First-principles data

HSE06 gives an indium–oxygen divacancy (v_In–v_O) in GaInO₄Zn (#10) (Ga and Zn ordered in rows, charge 0, spin 1/2, on the In site with 6 O at a mean 2.19 Å and the O site with 3 In and 1 Zn at a mean 2.12 Å, about Cs symmetry, nucleus: In with 6 O at 2.12 to 2.28 Å, 3.99 Å from the atom with the most spin, mean of 2 alike) (remark: the isotropic part lacks core polarization) an isotropic ¹¹⁵In hyperfine coupling a of -2.97 MHz and an axial ¹¹⁵In hyperfine coupling b (A∥ = a + 2b) of 0.25 MHz.

DD-PBE0 on HSE06 geometries predicts that an As–P defect pair (As_Si–P_Si) in α-quartz O₂Si (+1 charge state, S = 1/2, symmetry close to C1) (remark: this charge is never the stable one) has a net spin on all the As atoms of 0.40 electrons, a net spin on all the O atoms of 0.59 electrons, a net spin on all the P atoms of 0.01 electrons and a net spin on all the Si atoms of 0.01 electrons.

RPBE predicts that an adsorbed Hf atom on Al/Hf-terminated HfAl(111) (CrB type) (unreconstructed surface, lowest-energy termination) (remark: the same calculation in r2SCAN missed its lab check on pure metals' adatoms; its lowest form is Hf on Al's site plus Al adatom; a lower path may exist; uses lower magnetic states in which it wasn't relaxed) has a migration barrier (across [10-1]) of 1.56 eV, an activation energy of diffusion, formation plus migration (across [10-1], stoichiometric crystal at 300 °C) of 2.65 eV, a migration barrier counted from the lowest metastable state on its path (across [10-1]) of 1.35 eV and a saddle-point energy relative to the unreconstructed defect (across [10-1]) of 1.35 eV.

RPBE//rev-vdW-DF2 gives the decomposition SiI₂CH₂CHCH₂* → SiICH₂CHCH₂* + I* over Si-terminated IrSi(011), indexed with b < a < c (remark: the saddle has no imaginary mode on a rigid slab) an activation barrier from the adsorbed reactant of 0.14 eV.

r²SCAN on r²SCAN+rVV10 geometries gives a surface Al atom (bonded to 9 Al, and to O of the adsorbate; 0.2 Å above the adsorbate-free surface's top heavy atom) beside intact adsorbed H2O on clean Al(111) (adsorption density 0.91 nm⁻²) a Bader charge of Al (ground state) of 0.49 e and a Bader charge of Al (with the core hole, counting its charge) of -0.80 e.

rev-vdW-DF2 gives the surface reaction HCOOH(ads) + O(ads) → HCOO(ads) + OH(ads) on Ru(0001) (remark: not checked against measurements) a reaction energy (each species adsorbed separately) of -0.34 eV.

r²SCAN ΔSCF on r²SCAN+rVV10 geometries gives a Hf atom (in Br2Hf; bonded to 2 Br, and to 3 O of the surface) of the adsorbed product of the step O-H* + O-HfBr3* → (O)2HfBr2* + HBr (earlier: HfBr4 binds at O-H and loses Br as HBr) on (-111)-oriented monoclinic HfO₂ after surface hydroxylation (2.3 × 10¹⁴ terminal and 2.3 × 10¹⁴ bridging OH groups/cm²) (adsorption density 0.76 nm⁻²) (remark: its lab check passed, but had no case like this; the product may have lower forms; less sure for a transition metal in a compound) a core-level Hf 4f7/2 binding-energy shift (relative to the substrate's own line) of -0.09 eV, an initial-state part of the Hf 4f7/2 shift (relative to the substrate's own line) of -0.17 eV and a final-state (screening) part of the Hf 4f7/2 shift (relative to the substrate's own line) of 0.08 eV.

RPBE//rev-vdW-DF2 gives BH adsorbed on Rh(211) (in-plane cell area 1.07 nm²) a mean formation energy per adsorbate (0.9 per nm², against BH3(g) and H2(g)) of -1.98 eV, a mean formation energy per adsorbate (3.7 per nm², against BH3(g) and H2(g)) of -1.89 eV, a mean formation energy per adsorbate (5.6 per nm², against BH3(g) and H2(g)) of -1.83 eV, a mean formation energy per adsorbate (11.2 per nm², against BH3(g) and H2(g)) of -1.63 eV, a mean formation energy per adsorbate (16.9 per nm², against BH3(g) and H2(g)) of -1.47 eV and a mean formation energy per adsorbate (18.7 per nm², against BH3(g) and H2(g)) of -1.40 eV.

ωB97M-V/SMD//B3LYP-D4 with 12 explicit outer waters predicts that [Sb(OH)₄]⁻(aq) + Cl⁻(aq) + H⁺(aq) ⇌ [SbCl(OH)₃]⁻(aq) + H₂O (remark: not checked against measurements, and ωB97M-V/SMD's mean absolute error on binding constants is 1.8 log units) has a log10 of the equilibrium constant at 25 °C of 9.9 and a standard Gibbs energy of reaction at 25 °C of -56.6 kJ/mol.

rev-vdW-DF2 gives the band of the antisymmetric Si-H stretch of SiH3 bonded to Si (one mode per cell) at the reacting site after the step Si2H6(g) → SiH3* + SiH3* (at neighbouring atoms of two dimers in one row (bare Si and bare Ge)) on (001) face of silicon (2×1 structure, rest of the surface covered with H) (in-plane cell area of 2.4 nm²) (remark: not checked against measurements; the product may have lower forms) an infrared intensity (per cell, field normal to the surface) of 15 km/mol.

PBEsol predicts that Cu self-diffusion along the Σ13 (510)[001] symmetric tilt grain boundary in fcc Cu (remark: the same calculation in r2SCAN missed its lab check; may depend on the cell's width) has a migration barrier of the Cu self-interstitial (along [1-50]) of 1.77 eV.

B3LYP-D4/C-PCM gives the first intermediate in the aqueous oxidation of the Al-Sb bond of Al(OH)2(H2O)-SbH2 (a cluster model of AlSb) by H2O2 (3 further explicit waters, etchant at 1 mol/L, multistep oxidation; at this point: with the bond whole and a new group other than water on the metal) a Al-Sb distance (bond to the leaving group) of 2.692 Å.